Relaxed structures from a DFT study of an N vacancy near the interface of SiO2 on the polar faces of GaN

They can include metastable forms and reference structures, such as a clean host or a free molecule. Learned potentials proposed many of the starting structures, and made any amorphous part.

A periodic cell (Ga79H6N74O73Si33, charge +2, net moment 1 μB), relaxed in HSE06:
265
Lattice="11.4786 0 0 -0.4415 11.4701 0 0.483 -0.349 25.1699" pbc="T T T"
N 2.273 8.852 0.309
N 8.464 7.225 0.489
Ga 4.104 9.405 0.478
N 4.624 11.21 0.588
N 9.393 4.192 0.701
N 6.257 4.879 0.741
N 3.232 5.745 0.705
N 0.132 6.494 0.7
N 5.43 7.961 0.683
N 1.911 0.46 0.831
N 1.022 3.472 0.849
N 10.731 9.57 0.839
N 7.725 10.353 0.845
N 10.325 1.189 0.909
N 7.216 1.925 0.913
N 4.117 2.731 0.967
Ga 8.023 5.438 1.249
Ga 1.897 7.072 1.218
Ga 10.27 7.741 1.245
Ga 11.138 4.749 1.348
Ga 7.198 8.546 1.32
Ga 1.055 10.096 1.288
Ga 6.779 0.118 1.404
Ga 3.721 0.902 1.356
Ga 9 2.442 1.437
Ga 2.769 4.006 1.431
Ga 5 6.187 1.375
Ga 0.576 1.705 1.491
Ga 5.89 3.187 1.523
Ga 9.47 10.896 1.496
N 8.072 5.505 3.248
N 1.94 7.073 3.223
N 10.27 7.783 3.237
N 3.695 0.881 3.337
N 11.168 4.731 3.309
N 4.996 6.264 3.32
N 7.194 8.546 3.28
N 1.07 10.073 3.262
N 6.766 0.11 3.357
N 0.606 1.675 3.413
N 8.974 2.442 3.389
N 5.88 3.188 3.437
N 2.78 3.99 3.365
N 9.432 10.848 3.418
Ga 0.127 6.518 3.907
Ga 8.544 7.252 3.95
Ga 1.922 0.385 3.988
Ga 10.31 1.176 4.035
Ga 7.226 1.926 4.027
Ga 4.093 2.71 4.021
Ga 1.012 3.476 4.002
Ga 9.397 4.248 3.967
Ga 6.348 4.98 3.994
Ga 3.227 5.772 3.968
Ga 5.556 7.932 4.042
Ga 2.236 8.78 4.022
Ga 10.747 9.545 3.954
Ga 7.663 10.316 4.003
Ga 4.603 11.249 4.081
N 1.912 0.381 5.927
N 7.192 1.914 5.95
N 1.013 3.463 5.925
N 9.388 4.25 5.91
N 6.321 5.002 5.93
N 3.245 5.764 5.901
N 0.151 6.526 5.868
N 8.524 7.279 5.901
N 5.452 8.043 5.94
N 2.369 8.828 5.92
N 10.773 9.558 5.896
N 7.655 10.321 5.94
N 10.304 1.164 5.971
N 4.092 2.693 5.957
N 4.566 11.098 5.97
Ga 11.164 4.731 6.544
Ga 1.92 7.018 6.542
Ga 6.8 0.136 6.617
Ga 3.648 0.91 6.603
Ga 0.607 1.679 6.587
Ga 8.962 2.457 6.554
Ga 5.876 3.215 6.58
Ga 2.759 3.992 6.578
Ga 8.073 5.508 6.612
Ga 4.995 6.245 6.618
Ga 10.294 7.791 6.554
Ga 7.233 8.551 6.619
Ga 4.133 9.31 6.611
Ga 1.02 10.097 6.618
Ga 9.441 10.823 6.567
N 1.944 7.043 8.449
N 6.784 0.136 8.546
N 3.657 0.9 8.528
N 0.625 1.666 8.53
N 8.938 2.452 8.47
N 5.86 3.227 8.512
N 2.732 4.008 8.505
N 11.157 4.714 8.476
N 10.28 7.796 8.494
N 9.454 10.806 8.502
N 8.048 5.507 8.562
N 5.004 6.268 8.555
N 7.217 8.554 8.557
N 4.145 9.313 8.556
N 1.033 10.091 8.569
Ga 10.286 1.171 9.034
Ga 0.17 6.516 9.025
Ga 4.066 2.731 9.089
Ga 9.39 4.219 9.147
Ga 7.183 1.95 9.156
Ga 0.987 3.457 9.212
Ga 3.227 5.766 9.207
Ga 8.533 7.277 9.224
Ga 5.478 8.023 9.239
Ga 2.351 8.793 9.171
Ga 10.762 9.537 9.237
Ga 7.698 10.339 9.198
Ga 4.562 11.131 9.157
Ga 1.92 0.398 9.266
Ga 6.283 4.98 9.269
N 10.248 1.182 10.901
N 0.234 6.519 10.882
N 4.001 2.76 10.96
N 7.138 1.957 11.09
N 9.37 4.205 11.076
N 3.238 5.764 11.117
N 2.393 8.8 11.104
N 7.759 10.368 11.13
N 4.548 11.15 11.121
N 0.906 3.427 11.22
N 8.525 7.268 11.186
N 5.497 8.053 11.237
N 1.944 0.409 11.298
N 6.229 4.955 11.266
N 10.803 9.483 11.258
Ga 4.144 9.343 11.509
Ga 11.115 4.844 11.628
Ga 6.817 0.161 11.717
Ga 0.443 1.569 11.732
Ga 8.937 2.415 11.677
Ga 5.732 3.118 11.746
Ga 10.362 7.589 11.702
Ga 9.555 10.909 11.7
Ga 3.766 1.052 11.766
Ga 2.726 3.996 11.806
Ga 8.033 5.448 11.789
Ga 1.906 6.999 11.803
Ga 7.286 8.617 11.902
Ga 1.108 10.033 11.933
Ga 4.924 6.267 11.983
O 10.627 6.052 13.066
O 10.979 0.344 13.187
O 4.892 2.044 13.208
H 2.736 3.924 13.332
H 1.677 6.934 13.312
O 6.649 -0.18 13.445
O 8.951 1.983 13.43
O 8.195 5.302 13.571
O 7.418 8.937 13.686
O 1.484 9.756 13.666
O 4.787 6.401 13.796
Si 9.835 0.93 14.262
Si 9.61 5.577 14.265
Si 7.086 10.353 14.408
O 8.514 11.115 14.728
Si 4.959 2.416 14.819
O 6.053 3.629 14.89
O 10.156 4.245 14.964
O 3.128 8.056 14.954
Si 2.385 9.488 14.959
O 3.568 10.611 14.95
Si 3.92 6.661 15.138
O 3.502 2.89 15.32
O 2.822 5.46 15.311
O 9.621 6.817 15.3
O 10.584 1.677 15.475
O 5.43 1.184 15.732
O 0.981 3.488 15.692
O 6.119 10.238 15.713
Si 10.895 3.2 15.947
Si 2.493 4.003 15.926
O 7.367 5.826 16.047
Si 4.748 11.066 15.968
Si 6.773 4.301 16.183
O 1.518 9.614 16.299
O 4.778 6.761 16.549
Si 8.51 6.931 16.456
O 7.902 3.286 16.718
O 8.172 8.505 16.674
O 10.467 9.872 16.832
O 5.622 4.426 17.319
O 10.346 3.343 17.48
O 2.643 4.09 17.508
Si 0.458 9.6 17.483
Si 9.001 9.644 17.486
O 4.238 10.801 17.478
O 8.085 10.96 17.688
Si 5.261 5.915 17.867
O 9.101 6.46 17.886
Si 8.819 3.193 18.057
O 0.499 8.163 18.252
O 0.847 10.794 18.526
O 6.588 6.408 18.71
O 8.571 1.808 18.834
Si 2.731 4.857 18.902
O 4.05 5.803 18.926
Si 4.868 -0.176 19.001
Si 7.992 0.314 18.99
O 9.383 9.206 19.008
O 8.356 4.347 19.109
Si 8.122 5.95 19.071
O 6.403 0.282 19.157
O 1.433 5.79 19.157
O 3.967 1.149 19.269
Si 0.969 7.289 19.529
Si 1.159 -0.143 20.049
O 2.86 3.653 19.954
O 4.015 10.044 19.986
O 2.253 8.03 20.172
O 1.625 1.387 20.288
Si 3.095 2.097 20.256
O 8.123 11.07 20.34
Si 9.414 10.11 20.352
O 8.589 6.607 20.471
O 10.671 11.108 20.517
O 11.224 7.149 20.61
Si 2.839 9.358 20.867
O 1.655 10.44 21.021
Si 9.77 7.375 21.259
O 9.452 8.951 21.471
O 3.935 2.203 21.642
O 5.346 0.048 22.265
O 3.19 8.891 22.41
Si 4.811 1.484 22.751
O 9.697 6.792 22.814
O 6.06 2.172 23.548
O 4.909 4.371 23.548
O 11.057 4.577 23.539
O 1.019 7.659 23.463
O 9.772 2.207 23.645
O 8.362 4.394 23.645
O 2.332 5.075 23.556
O 7.019 6.568 23.553
O 4.363 6.835 23.729
Si 2.179 8.72 23.668
Ga 5.697 10.858 23.701
O 7.878 -0.243 23.75
O 1.126 1.226 23.762
O 8.208 8.641 23.813
O 5.472 9.028 23.795
O 1.595 10.229 23.825
O 3.713 1.013 23.919
Ga 6.616 3.935 23.949
Ga 0.746 5.898 23.887
Si 8.562 7.066 23.911
O 9.962 10.604 23.876
Si 9.795 3.752 24.043
Ga 10.866 0.877 24.095
Si 3.793 5.346 24.072
Si 5.792 7.48 24.067
Si 2.315 0.292 24.236
Si 8.484 10.15 24.252
H 1.511 3.06 24.997
H 11.148 9.353 24.995
H 7.685 1.545 25.059
H 4.668 2.389 25.121

A periodic cell (Ga79H6N74O73Si33, charge +1), relaxed in HSE06:
265
Lattice="11.4786 0 0 -0.4415 11.4701 0 0.483 -0.349 25.1699" pbc="T T T"
N 2.271 8.857 0.318
N 8.457 7.236 0.496
Ga 4.101 9.409 0.518
N 4.62 11.218 0.591
N 9.386 4.199 0.709
N 6.248 4.887 0.749
N 3.226 5.747 0.712
N 0.129 6.501 0.714
N 5.425 7.966 0.689
N 1.908 0.465 0.835
N 10.732 9.577 0.845
N 7.72 10.361 0.848
N 10.317 1.196 0.917
N 7.208 1.929 0.923
N 1.015 3.478 0.857
N 4.112 2.73 0.977
Ga 8.015 5.448 1.262
Ga 1.896 7.077 1.251
Ga 10.264 7.75 1.262
Ga 7.188 8.555 1.344
Ga 1.056 10.1 1.316
Ga 6.772 0.122 1.431
Ga 3.717 0.901 1.388
Ga 2.766 4.007 1.444
Ga 11.132 4.756 1.366
Ga 4.991 6.197 1.399
Ga 0.572 1.709 1.501
Ga 8.99 2.447 1.453
Ga 5.883 3.194 1.538
Ga 9.466 10.898 1.507
N 1.943 7.096 3.237
N 10.253 7.789 3.245
N 11.164 4.744 3.32
N 8.063 5.513 3.252
N 4.986 6.299 3.332
N 7.159 8.554 3.291
N 1.091 10.061 3.275
N 6.739 0.101 3.372
N 3.705 0.858 3.353
N 0.6 1.678 3.418
N 8.957 2.444 3.399
N 5.874 3.205 3.446
N 2.781 3.983 3.373
N 9.437 10.846 3.424
Ga 0.14 6.548 3.908
Ga 8.505 7.272 3.949
Ga 1.924 0.38 3.984
Ga 10.301 1.177 4.035
Ga 7.193 1.91 4.029
Ga 4.098 2.68 4.022
Ga 1.008 3.482 4.003
Ga 9.385 4.256 3.969
Ga 6.324 5.018 3.995
Ga 3.223 5.779 3.963
Ga 5.386 8.092 3.99
Ga 2.448 8.844 3.972
Ga 10.777 9.543 3.953
Ga 7.654 10.318 3.997
Ga 4.546 11.033 4.028
N 1.906 0.384 5.926
N 1.006 3.466 5.928
N 9.381 4.253 5.913
N 6.314 5.008 5.933
N 3.238 5.767 5.9
N 0.144 6.531 5.872
N 8.516 7.284 5.903
N 5.438 8.053 5.939
N 2.372 8.834 5.92
N 10.768 9.562 5.899
N 7.65 10.325 5.939
N 10.298 1.167 5.973
N 7.184 1.918 5.953
N 4.086 2.694 5.96
N 4.558 11.09 5.967
Ga 8.952 2.459 6.545
Ga 11.159 4.738 6.535
Ga 1.917 7.039 6.522
Ga 10.285 7.795 6.544
Ga 6.776 0.134 6.594
Ga 3.656 0.899 6.581
Ga 0.605 1.678 6.578
Ga 5.869 3.221 6.57
Ga 2.757 3.997 6.567
Ga 8.064 5.514 6.603
Ga 4.992 6.267 6.596
Ga 7.208 8.551 6.597
Ga 4.126 9.312 6.624
Ga 1.028 10.086 6.595
Ga 9.433 10.823 6.557
N 1.938 7.046 8.442
N 6.777 0.138 8.538
N 3.652 0.902 8.52
N 0.618 1.669 8.527
N 8.932 2.455 8.467
N 5.854 3.229 8.509
N 2.727 4.011 8.501
N 11.151 4.717 8.474
N 4.998 6.271 8.548
N 10.274 7.798 8.491
N 7.21 8.557 8.55
N 9.447 10.809 8.499
N 8.042 5.51 8.56
N 4.139 9.314 8.578
N 1.027 10.092 8.561
Ga 10.279 1.173 9.022
Ga 0.167 6.52 9.012
Ga 7.176 1.95 9.141
Ga 4.059 2.731 9.073
Ga 9.383 4.222 9.136
Ga 4.557 11.136 9.145
Ga 1.916 0.397 9.244
Ga 0.983 3.461 9.196
Ga 3.222 5.771 9.191
Ga 8.525 7.282 9.21
Ga 5.474 8.022 9.227
Ga 2.341 8.793 9.161
Ga 10.757 9.542 9.219
Ga 7.688 10.341 9.182
Ga 6.275 4.984 9.254
N 10.242 1.185 10.894
N 0.228 6.522 10.874
N 3.994 2.761 10.951
N 7.133 1.959 11.082
N 9.364 4.207 11.07
N 3.233 5.767 11.109
N 2.382 8.8 11.101
N 7.751 10.37 11.122
N 4.542 11.153 11.117
N 0.902 3.431 11.211
N 8.518 7.271 11.181
N 5.493 8.052 11.235
N 10.797 9.486 11.249
N 1.937 0.409 11.29
N 6.223 4.957 11.26
Ga 4.137 9.343 11.482
Ga 11.109 4.845 11.614
Ga 6.809 0.163 11.705
Ga 3.757 1.052 11.746
Ga 0.44 1.574 11.708
Ga 8.93 2.416 11.666
Ga 5.727 3.12 11.729
Ga 10.355 7.595 11.681
Ga 9.548 10.91 11.684
Ga 2.721 3.999 11.793
Ga 8.027 5.451 11.777
Ga 1.9 7 11.793
Ga 7.28 8.621 11.891
Ga 1.101 10.035 11.924
Ga 4.918 6.269 11.971
O 10.626 6.047 13.062
O 10.965 0.336 13.181
O 4.885 2.05 13.203
H 2.729 3.927 13.321
H 1.673 6.929 13.304
O 6.649 -0.162 13.441
O 8.949 1.99 13.425
O 8.188 5.306 13.564
O 7.41 8.947 13.679
O 1.471 9.757 13.664
O 4.782 6.397 13.791
Si 9.829 0.93 14.251
Si 9.605 5.579 14.253
Si 7.079 10.363 14.398
O 8.503 11.124 14.736
Si 4.951 2.418 14.809
O 6.047 3.63 14.889
O 3.128 8.06 14.948
O 10.143 4.25 14.969
Si 2.376 9.488 14.95
O 3.553 10.616 14.952
Si 3.916 6.663 15.128
O 3.496 2.896 15.318
O 2.813 5.467 15.308
O 9.613 6.819 15.291
O 10.581 1.678 15.466
O 5.417 1.188 15.731
O 0.973 3.493 15.687
O 6.109 10.242 15.704
Si 10.887 3.2 15.939
Si 2.485 4.008 15.918
O 7.359 5.827 16.044
Si 4.739 11.069 15.963
Si 6.767 4.302 16.178
O 1.512 9.601 16.296
Si 8.505 6.931 16.448
O 4.772 6.76 16.543
O 7.896 3.288 16.715
O 8.166 8.505 16.67
O 10.464 9.868 16.832
O 5.619 4.427 17.317
O 10.341 3.338 17.476
O 2.633 4.096 17.501
Si 0.455 9.596 17.483
Si 8.996 9.644 17.482
O 4.235 10.797 17.475
O 8.08 10.961 17.684
Si 5.257 5.917 17.861
O 9.096 6.46 17.878
Si 8.814 3.193 18.053
O 0.493 8.162 18.258
O 0.849 10.794 18.518
O 6.584 6.41 18.705
O 8.562 1.809 18.829
Si 2.727 4.856 18.899
O 4.046 5.802 18.921
Si 4.863 -0.182 19
Si 7.987 0.312 18.987
O 9.373 9.205 19.003
O 8.353 4.349 19.103
Si 8.119 5.953 19.067
O 6.399 0.276 19.153
O 1.43 5.789 19.16
O 3.965 1.146 19.261
Si 0.964 7.288 19.537
O 2.859 3.648 19.944
Si 1.159 -0.146 20.044
O 4.009 10.042 19.986
O 2.252 8.028 20.172
O 1.628 1.384 20.283
Si 3.098 2.093 20.255
Si 9.411 10.11 20.349
O 8.121 11.071 20.335
O 8.587 6.611 20.464
O 10.667 11.109 20.5
O 11.218 7.144 20.613
Si 2.837 9.353 20.877
O 1.648 10.433 21.015
Si 9.765 7.373 21.268
O 9.454 8.953 21.465
O 3.945 2.201 21.632
O 5.341 0.047 22.284
O 3.187 8.886 22.412
Si 4.81 1.488 22.76
O 9.68 6.795 22.816
O 6.059 2.181 23.547
O 11.046 4.598 23.547
O 1.024 7.664 23.469
O 9.779 2.221 23.642
O 4.901 4.376 23.55
O 8.354 4.396 23.649
O 2.328 5.078 23.559
O 7.012 6.581 23.561
O 7.868 -0.236 23.748
O 4.355 6.838 23.735
Si 2.186 8.722 23.687
Ga 5.683 10.863 23.735
O 1.12 1.223 23.764
O 8.211 8.654 23.808
O 5.465 9.033 23.8
O 1.61 10.236 23.82
O 3.701 1.035 23.918
Ga 0.748 5.906 23.914
Si 8.553 7.081 23.924
O 9.952 10.618 23.873
Ga 6.606 3.944 23.97
Ga 10.86 0.886 24.112
Si 9.79 3.763 24.055
Si 3.787 5.35 24.086
Si 5.781 7.489 24.081
Si 2.313 0.298 24.247
Si 8.475 10.163 24.259
H 1.504 3.069 25.006
H 11.154 9.358 25.001
H 7.675 1.544 25.069
H 4.659 2.379 25.131

A periodic cell (Ga79H6N74O73Si33, charge +1), relaxed in HSE06:
265
Lattice="11.4786 0 0 -0.4415 11.4701 0 0.483 -0.349 25.1699" pbc="T T T"
N 2.277 8.853 0.311
N 8.462 7.243 0.499
N 5.432 8.018 0.607
Ga 4.088 9.427 0.607
N 9.393 4.2 0.699
N 6.254 4.89 0.736
N 3.247 5.762 0.691
N 0.136 6.503 0.709
N 1.928 0.464 0.846
N 7.735 10.406 0.824
N 10.349 1.212 0.917
N 7.203 1.919 0.907
N 1.032 3.488 0.858
N 10.741 9.582 0.857
N 4.11 2.704 0.963
N 4.57 11.101 1.008
Ga 1.903 7.077 1.248
Ga 8.022 5.449 1.26
Ga 10.273 7.755 1.268
Ga 7.19 8.593 1.322
Ga 1.069 10.102 1.331
Ga 8.991 2.445 1.439
Ga 2.791 4.014 1.429
Ga 11.14 4.758 1.366
Ga 5.01 6.228 1.363
Ga 6.755 0.119 1.455
Ga 3.713 0.886 1.478
Ga 0.601 1.717 1.51
Ga 5.881 3.191 1.531
Ga 9.485 10.917 1.513
N 8.071 5.529 3.246
N 1.948 7.111 3.232
N 10.26 7.803 3.248
N 11.172 4.759 3.319
N 4.998 6.329 3.302
N 7.157 8.582 3.272
N 1.11 10.076 3.289
N 6.783 0.139 3.41
N 3.687 0.911 3.431
N 0.609 1.695 3.427
N 8.967 2.463 3.389
N 5.879 3.225 3.441
N 2.793 4.008 3.363
N 9.453 10.861 3.427
Ga 3.236 5.803 3.949
Ga 0.148 6.562 3.908
Ga 8.503 7.294 3.94
Ga 1.922 0.397 4.017
Ga 10.307 1.198 4.037
Ga 7.208 1.938 4.039
Ga 4.103 2.717 4.045
Ga 1.022 3.5 4.002
Ga 9.393 4.272 3.965
Ga 6.328 5.041 3.982
Ga 5.37 8.131 3.982
Ga 2.479 8.858 3.977
Ga 10.791 9.556 3.958
Ga 7.669 10.338 4.009
Ga 4.569 11.085 4.011
N 1.014 3.484 5.93
N 9.387 4.27 5.912
N 6.318 5.029 5.926
N 3.245 5.788 5.892
N 0.149 6.547 5.873
N 8.519 7.302 5.897
N 5.447 8.072 5.938
N 2.377 8.85 5.928
N 10.774 9.577 5.904
N 1.904 0.399 5.953
N 10.302 1.186 5.977
N 7.191 1.944 5.965
N 4.095 2.723 5.98
N 7.661 10.339 5.95
N 4.566 11.109 5.967
Ga 11.164 4.755 6.535
Ga 1.924 7.056 6.522
Ga 10.288 7.81 6.543
Ga 6.783 0.152 6.592
Ga 3.664 0.918 6.58
Ga 0.607 1.698 6.587
Ga 8.958 2.478 6.552
Ga 5.877 3.245 6.578
Ga 2.762 4.022 6.572
Ga 8.069 5.533 6.599
Ga 4.998 6.288 6.592
Ga 7.212 8.566 6.6
Ga 4.134 9.332 6.622
Ga 1.033 10.098 6.604
Ga 9.44 10.84 6.563
N 1.939 7.058 8.445
N 6.782 0.154 8.541
N 3.656 0.918 8.524
N 0.619 1.686 8.537
N 8.937 2.47 8.475
N 5.859 3.247 8.518
N 2.729 4.029 8.505
N 11.152 4.732 8.476
N 5.001 6.286 8.547
N 10.275 7.812 8.493
N 9.451 10.825 8.508
N 8.045 5.525 8.56
N 7.213 8.571 8.556
N 4.143 9.329 8.581
N 1.03 10.104 8.57
Ga 10.282 1.188 9.031
Ga 0.169 6.534 9.015
Ga 7.179 1.964 9.145
Ga 4.061 2.747 9.073
Ga 9.385 4.237 9.14
Ga 4.562 11.151 9.144
Ga 1.92 0.411 9.243
Ga 0.987 3.479 9.197
Ga 3.226 5.787 9.193
Ga 8.527 7.296 9.214
Ga 5.477 8.036 9.228
Ga 2.345 8.806 9.162
Ga 10.759 9.555 9.222
Ga 7.69 10.356 9.187
Ga 6.277 5.001 9.257
N 10.243 1.196 10.905
N 0.226 6.532 10.881
N 3.993 2.774 10.953
N 7.133 1.969 11.09
N 9.363 4.217 11.076
N 3.235 5.78 11.11
N 2.383 8.811 11.105
N 7.749 10.382 11.132
N 4.542 11.165 11.117
N 0.905 3.445 11.214
N 8.518 7.282 11.19
N 5.492 8.062 11.242
N 1.937 0.418 11.298
N 6.223 4.971 11.265
N 10.796 9.496 11.25
Ga 4.138 9.355 11.48
Ga 11.109 4.855 11.619
Ga 6.806 0.173 11.714
Ga 3.757 1.063 11.746
Ga 0.446 1.59 11.698
Ga 8.929 2.426 11.676
Ga 5.726 3.132 11.726
Ga 10.355 7.608 11.681
Ga 9.546 10.918 11.692
Ga 2.724 4.014 11.795
Ga 8.027 5.46 11.781
Ga 1.901 7.011 11.795
Ga 7.276 8.632 11.9
Ga 1.098 10.042 11.924
Ga 4.916 6.279 11.977
O 10.63 6.038 13.078
O 10.939 0.315 13.197
O 4.872 2.052 13.203
H 2.73 3.949 13.324
H 1.68 6.928 13.307
O 6.626 -0.157 13.45
O 8.937 1.988 13.433
O 8.185 5.305 13.569
O 7.384 8.953 13.692
O 1.451 9.736 13.665
O 4.762 6.383 13.802
Si 9.809 0.921 14.26
Si 9.602 5.57 14.261
Si 7.05 10.368 14.412
Si 4.93 2.416 14.808
O 8.47 11.129 14.764
O 6.033 3.619 14.899
Si 2.359 9.476 14.949
O 3.528 10.612 14.949
O 10.12 4.241 14.996
O 3.12 8.053 14.969
Si 3.903 6.652 15.142
O 3.474 2.892 15.315
O 2.797 5.462 15.347
O 9.603 6.808 15.305
O 10.568 1.667 15.475
O 5.389 1.188 15.737
O 0.954 3.491 15.718
O 6.076 10.247 15.721
Si 2.47 3.996 15.94
Si 10.867 3.186 15.957
Si 4.702 11.072 15.969
O 7.355 5.793 16.059
Si 6.753 4.273 16.194
O 1.495 9.593 16.296
Si 8.492 6.904 16.458
O 4.767 6.746 16.555
O 7.868 3.245 16.74
O 8.135 8.476 16.677
O 10.443 9.832 16.821
O 5.604 4.406 17.332
O 10.317 3.306 17.496
O 2.635 4.051 17.526
Si 0.436 9.582 17.476
Si 8.977 9.615 17.472
O 4.167 10.82 17.478
O 8.078 10.942 17.69
Si 5.243 5.897 17.871
O 9.082 6.438 17.892
Si 8.792 3.159 18.074
O 0.491 8.155 18.265
O 0.804 10.796 18.503
O 6.569 6.39 18.717
O 8.54 1.775 18.865
Si 2.718 4.83 18.915
O 4.032 5.783 18.932
Si 4.816 -0.184 19.008
Si 7.955 0.28 18.983
O 9.351 9.177 18.996
O 6.368 0.234 19.121
O 8.333 4.322 19.117
O 1.417 5.767 19.149
Si 8.103 5.928 19.078
O 3.949 1.147 19.333
Si 0.948 7.262 19.534
Si 1.105 -0.146 20.027
O 2.847 3.641 19.985
O 3.963 10.016 19.976
O 2.226 7.993 20.203
O 1.578 1.379 20.28
Si 3.052 2.084 20.316
Si 9.382 10.078 20.338
O 8.039 10.991 20.349
O 8.565 6.589 20.475
O 10.603 11.119 20.469
O 11.196 7.114 20.598
Si 2.781 9.343 20.873
O 1.583 10.414 20.993
Si 9.755 7.342 21.27
O 9.441 8.928 21.457
O 3.821 2.169 21.741
O 5.47 0.189 21.898
O 3.178 8.95 22.417
Si 4.846 1.437 22.731
O 9.692 6.774 22.817
Ga 6.05 10.592 22.795
O 1.052 7.636 23.437
O 6.047 2.179 23.516
O 4.941 4.431 23.516
O 11.062 4.594 23.537
O 2.353 5.077 23.546
O 7.044 6.596 23.543
O 5.607 9.039 23.538
O 7.925 -0.279 23.604
O 9.849 2.208 23.63
O 8.366 4.351 23.625
O 4.357 6.881 23.705
Si 2.183 8.714 23.7
O 1.239 1.235 23.769
O 8.295 8.668 23.809
O 3.864 0.724 23.861
Ga 0.768 5.891 23.913
Si 8.577 7.085 23.932
O 1.536 10.197 23.851
O 10.007 10.65 23.881
Si 9.81 3.751 24.046
Ga 6.617 3.935 23.958
Si 5.8 7.521 24.01
Ga 10.964 0.908 24.12
Si 3.811 5.378 24.065
Si 2.38 0.237 24.256
Si 8.535 10.18 24.258
H 1.521 3.069 25.007
H 11.179 9.371 25.014
H 7.638 1.526 25.055
H 4.677 2.311 25.119
